First-principles data

According to optB88-vdW//rev-vdW-DF2, the reaction OH* → H* + O* on N-terminated ε-TaN(10-11) (remark: the same calculation in rev-vdW-DF2 missed its lab check) has an activation barrier relative to the adsorbed reactant of 0.69 eV.
At the r²SCAN+rVV10//rev-vdW-DF2 level, the reaction Mo(CH3NCH2)(N(CH3)2)* → Mo(N(CH3)2)* + CH3NCH2* on Si-terminated tetragonal MoSi2(112) (remark: the same calculation in rev-vdW-DF2 missed its lab check) shows an activation barrier relative to the adsorbed reactant of 1.38 eV.
At the rev-vdW-DF2 level, the decomposition CH<sub>3</sub>OH* → CH<sub>3</sub>O* + H* over Si-terminated PtSi(011), indexed with b < a < c (remark: this method missed its lab check) shows an activation barrier relative to the adsorbed reactant of 0.29 eV and an E<sub>a</sub>,app (from the gas-phase reactant) of -0.52 eV.
At the rev-vdW-DF2 level, the reaction Ir(EtCp)* → Ir* + (EtCp)* on Ir(111) (remark: this method missed its lab check; the saddle has no imaginary mode on a rigid slab; DFT didn't follow the whole path) shows an activation barrier relative to the adsorbed reactant of 1.73 eV.
At the RPBE//rev-vdW-DF2 level, the reaction Ni(CH3CH(CH2)NCHCHNCH(CH3)CH3)(iPr-dad)* → Ni(iPr-dad)* + CH3CH(CH2)NCHCHNCH(CH3)CH3* on Ni-terminated δ-Ni2Si(100) (axes b < a < c) (iPr-dad: 1,4-diisopropyl-1,4-diazabutadiene) (remark: the barrier may be too low, as DFT didn't follow the whole path) shows an activation barrier relative to the adsorbed reactant of 0.10 eV.
According to r²SCAN+rVV10//rev-vdW-DF2, AlHCl* → AlCl* + H* on the Al-terminated RuAl(100) surface (remark: the same calculation in rev-vdW-DF2 missed its lab check) has an activation barrier relative to the adsorbed reactant of 1.16 eV.
At the r²SCAN+rVV10//rev-vdW-DF2 level, the surface reaction SiHI(ads) → SiH(ads) + I(ads) on C49-TiSi<sub>2</sub>(021) with Si termination (lattice parameters a < c < b) (remark: the same calculation in rev-vdW-DF2 missed its lab check) shows an activation barrier relative to the adsorbed reactant of 0.28 eV.
According to rev-vdW-DF2, RuOF<sub>4</sub>* dissociation to RuOF<sub>3</sub>* + F* at the (0001) surface of ruthenium (remark: this method missed its lab check) has an activation barrier relative to the adsorbed reactant of 0.25 eV and an E<sub>a</sub>,app (from the gas-phase reactant) of -4.36 eV.
According to RPBE//rev-vdW-DF2, the reaction Al(CH3CH(CH2)CH3)2(Cp)* → Al(CH3CH(CH2)CH3)(Cp)* + CH3CH(CH2)CH3* on Al-terminated θ-CuAl2(001) (remark: the reactant is unbound in this method, so this means little) has an activation barrier relative to the adsorbed reactant of 0.22 eV.
According to r²SCAN+rVV10//rev-vdW-DF2, SiClF<sub>2</sub>* → SiF<sub>2</sub>* + Cl* on the Si-terminated NiSi<sub>2</sub>(111) surface (remark: the same calculation in rev-vdW-DF2 missed its lab check) has an activation barrier relative to the adsorbed reactant of 0.90 eV.
According to r²SCAN+rVV10//rev-vdW-DF2, *CH<sub>3</sub>CH(CH<sub>3</sub>)NCHCNCH(CH<sub>3</sub>)CH<sub>3</sub> → *CH<sub>3</sub>CH(CH<sub>3</sub>)NCHC + *CH<sub>3</sub>CH(CH<sub>3</sub>)N on the Si-terminated (111) facet of CoSi<sub>2</sub> (remark: the same calculation in rev-vdW-DF2 missed its lab check) has an activation barrier relative to the adsorbed reactant of 1.31 eV.
According to rev-vdW-DF2, WOF<sub>3</sub>* dissociation to WOF<sub>2</sub>* + F* at the (110) surface of tungsten (remark: this method missed its lab check) has an activation barrier relative to the adsorbed reactant of 0.78 eV.